With r2SCAN on HSE06 geometries, we obtain for the B_N-Al_B complex in hexagonal BN (at the measured lattice, charge -1, spin 1/2, about Cs symmetry, nucleus: B with 2 N at 1.46 Å and 1 B at 1.62 Å, 1.62 Å from the atom with the most spin, mean of 2 alike) (remark: in a test radical the isotropic part was over 25% off the all-electron value) a ¹¹B isotropic HFCC of -20.6 MHz and an A_dip(¹¹B) (A∥ = A_iso + 2A_dip) of 4.44 MHz.
With CCSD(T)//ωB97X-D3(BJ), we obtain for the gas-phase dissociative ionization e⁻ + SeMe(NiPr2) → SeMe⁺ + NiPr2 + 2 e⁻ (remark: not checked against measurements) a thermodynamic energy threshold E_thr at 0 K of 10.88 eV.
With r2SCAN+rVV10, we obtain for the band of the bend of OH bonded to Hf and Si (one mode per cell) at the reacting site after the step Hf-O-H* + GaMe3 → Hf-O-GaMe2* + CH4 (earlier: HfCl4 binds at O-H and loses Cl as HCl, then H2O replaces the grafted group's Cl with OH, releasing HCl (three times)) on α-cristobalite SiO₂(101) slab bearing 4.9 single silanols (≡Si-OH) per square nanometer of surface (slab model with a cell area of 1.6 nm²) (remark: such values missed their lab check in r2SCAN+rVV10; the product may have lower forms) an ω_harm of 992 cm-1.
With r²SCAN, we obtain for the Re_Mo-N_S complex in 2H-MoS₂ (P6₃/mmc) (2H polytype, at the measured lattice, charge 0, Cs symmetry, local vibrational mode: the 2nd highest of 4) a change in harmonic vibrational frequency on ¹⁵N labelling of the ¹⁴N atom of the defect of -17.4 cm-1.
Calculations on the Niᵢ-Zn_Si complex in diamond cubic Si (charge -1, spin 1/2, about Cs symmetry, nucleus: Si with 4 Si at 2.33 to 2.45 Å and 1 Ni at 2.34 Å, 2.34 Å from the atom with the most spin, mean of 2 alike) with r2SCAN on HSE06 geometries yield a ∫(ρ↑ − ρ↓) dV over the atom's Voronoi cell of -0.002 electrons.
With r2SCAN molecular dynamics, we obtain for the recoil ejection of GeHSiF3 from the surface of Si0.5Ge0.5(100)-(2×1), with one H on each dimer atom, then modified (added HF: 3.3 per nm²) (kick along the outward normal to the group GeHSiF3 as a whole, which has 2 Ge-Ge bonds to the surface and whose Ge lies 3.13 Å below the highest atom, 1.22 nm² cell at 0 K, one trajectory after a recoil of 6.279 eV) a maximum restoring force on GeHSiF₃ of 2.99 eV/Å, a distance risen by the GeHSiF₃ when the restoring force peaks of 1.03 Å, a θ of ejected GeHSiF₃ (from the normal, on clearing the surface) of 12 deg, a surface-parallel component of the GeHSiF₃ translational energy at escape of 0.01 eV, a rotational and vibrational kinetic energy of GeHSiF₃ on leaving the surface of 0.83 eV and a slab KE as the GeHSiF₃ fragment clears the surface of 0.65 eV.
Calculations on interstitial C in Nb2N (P-31m) (most stable site, C takes a site of N and pushes that atom out, C next to 6 Nb, host N displaced off the lattice sites) with r²SCAN yield a lowest of the three local vibrational mode energies of C (host atoms fixed) of 76 meV, an intermediate ħω of the three localized C modes in a rigid host lattice of 78 meV and a highest vibrational mode energy ħω of C (host atoms fixed) of 80 meV.
Calculations on an ordered monolayer of the thiol C12H26S (R-SH → RS* + ½ H2, R = dodecyl) on uncoated ZrN(100) substrate (molecular coverage 3.18 nm⁻², 1 per periodic cell) with r2SCAN+rVV10 on rev-vdW-DF2 geometries (remark: not checked against measurements) yield a reaction energy per molecule relative to the uncoated surface and gas-phase molecules (negative = favorable) of -3.04 eV and a work function of the bare surface of 2.28 eV.
With r2SCAN+rVV10, we obtain for a free-standing (011) slab of polar orthorhombic (Pca21) ZrO₂ with 8 cation layers (polar direction [001], 1×2 periodicity, adsorbed F⁻ (positive face) and F substituting for lattice O (negative face), each at 1 per 76 Å² cell) (remark: not checked against measurements; includes the effect of the field from its faces' net charge; the bare film is only metastable; it may have no barrier to the lower form; only metastable) a surface charge-pair formation energy E_f with respect to the clean film (per pair, HF in, H₂O out, favorable if negative) of -4.562 eV.
With harmonic transition-state theory on optB88-vdW//rev-vdW-DF2, we obtain for the reaction MoCp(CO)2(NO)* + O* → MoCp(CO)(NO)* + CO2* on Mo(111) (remark: the same calculation in rev-vdW-DF2 missed its lab check on barriers; an adsorbate's ring lies on the surface, and has nearly left its metal; a much lower path may exist; the path's real top is probably higher; only an estimate, as no saddle converged) a log10 of the forward rate constant in s⁻¹ at 200 °C, per site at unit coverages of -17.1, a log10 of the forward rate constant in s⁻¹ at 300 °C, per site at unit coverages of -11.9 and a log10 of the forward rate constant in s⁻¹ at 400 °C, per site at unit coverages of -8.3.
Calculations on a Zn atom (bonded to 4 O; 2.17 Å from the defect) at an O vacancy holding one H (charge +1; as H on metal; the missing O was bonded to 4 Zn; nearest metals Zn at 1.9 Å, Zn at 2.0 Å, Zn at 2.2 Å, Zn at 2.3 Å and Zn at 2.7 Å) in amorphous oxide of In and Zn in the atomic ratio 1:5 with r²SCAN (remark: such values missed their lab check; a learned potential made the glass; the sign means little, as η is near 1) yield a ⁶⁷Zn NQCC (C_Q) of 14.4 MHz and an asymmetry parameter η of the electric field gradient tensor of 0.99.
With DD-RSH-CAM, we obtain for vanadium (V, which isn't a vacancy) on In's site in InAl3As4 (P-43m) (an ordered alloy) (remark: this method missed its lab check on levels) a zero-phonon line (ZPL) for hole capture at q = -1 of 1.37 eV, an E_rel (h⁺ capture at q = -1) of 0.22 eV, a mean phonon energy ħω for hole capture at q = -1 of 30 meV, a Huang–Rhys factor (lower bound) for hole capture in the -1 charge state of 7.5, a classical hole capture barrier from the configuration coordinate diagram (initial charge -1) of 1.48 eV and an emission maximum assuming radiative hole capture by a center of charge -1 of 1.15 eV.
With r²SCAN, we obtain for an In atom (bonded to 6 O; 3.68 Å from the defect) at interstitial H (charge -1; as H on metal; nearest metals In at 1.7 Å, In at 2.0 Å, In at 3.1 Å, In at 3.5 Å and Ga at 3.7 Å) in a-InGaZnO (In:Ga:Zn = 10:1:1) (remark: such values missed their lab check, which had only other elements; a learned potential made the glass; usually not the lowest form at this charge) a ¹¹⁵In quadrupolar coupling constant C_Q of 175 MHz and an asymmetry parameter η of the electric field gradient tensor of 0.51.
Calculations on Pca2₁ ZrO₂ with 6.25% Nd on cation sites, compensated by vacancies on 1.56% of O sites (Zr₃₀Nd₂O₆₃ SQS (one configuration), (001) film strained biaxially by 0%, collective polarization reversal with role reversal of polar and spacer layers) with GGA-PBEsol (remark: not checked against measurements) yield a barrier height for polarization switching of 33.1 meV per formula unit, an energy of the switched state relative to the initial state, with the dopant sites unchanged of 21.8 meV per formula unit and a ½ΔP on switching, c-axis component of 46.8 μC cm⁻².
Calculations on an O atom (neighbours Ga at 1.91 Å (which has 4 O), Zn at 2.08 Å (5 O), In at 2.16 Å (6 O), In at 2.16 Å (5 O)) in amorphous InGaZnO4 of low density (5.24 g/cm³) (defect-free, quenched sample 6, 1 eV broadening, energy scale calibrated to ZnO's measured peak) with r2SCAN with half a core hole (remark: not checked against measurements; a learned potential made the glass) yield an O K-edge σ_abs at peak 1 of 4 of 0.85 Mb, a cross section at the 2nd of 4 maxima in the O K-edge NEXAFS of 0.99 Mb, an oxygen K-edge X-ray absorption cross section at peak 3 of 4 of 0.90 Mb and an oxygen K-edge X-ray absorption cross section at peak 4 of 4 of 0.46 Mb.
With r2SCAN molecular dynamics, we obtain for a recoiling Ga atom in GaN (P63mc) (wurtzite structure, bonded to 4 N, 192-atom cell at 0 K, kicked along [-0.52 1 -0.48 0.13], 41° from pointing at a bonded neighbour, on a line that passes 0.5 Å from the Ga atom 3.2 Å ahead) (remark: not checked against measurements) a threshold displacement energy for any permanent damage of 44.8 eV and an Ed (Frenkel defect, not necessarily of the primary knock-on atom) of 44.8 eV.